Calculated properties

Crystal	Symmetry	Case	Functional	Remark	Isotropic hyperfine coupling A$_{iso}$ of the ⁷³Ge nucleus [MHz]	Uniaxial part (A∥ − A$_{iso}$)/2 of the Ge-73 hyperfine tensor [MHz]
α-germanium	-	interstitial C (C$_{\mathrm{i}}$), at the measured lattice, charge +1, spin 1/2, about C2v symmetry, nucleus: Ge with 4 Ge at 2.43 to 2.45 Å, 5.54 Å from the atom with the most spin, mean of 4 alike	PBEsol on HSE06 geometries	the isotropic part lacks core polarization	-4.24	-0.63
rutile germanium dioxide	P4$_2$/mnm, No. 136	N–N complex (N$_{\mathrm{O}}$–N$_{\mathrm{O}}$), charge -1, spin 1/2, about C1 symmetry, nucleus: Ge with 5 O at 1.87 to 1.93 Å and 1 N at 1.90 Å, 1.9 Å from the atom with the most spin	r²SCAN on HSE06 geometries	the isotropic part lacks core polarization	17.8	0.48
zinc-blende SiGe	F-43m	Ga on Si's site next to a vacancy of Si, an ordered alloy, charge 0, spin 1/2, about C1 symmetry, nucleus: Ge with 3 Si at 2.40 to 2.41 Å, with the most spin	HSE06	the isotropic part lacks core polarization	-140	-19.8